{"compound": "VWSi4", "space_group": "C2/m, monoclinic", "method": "LAK", "density of states within about 0.2 eV of the Fermi level [states/eV per atom]": 0.300}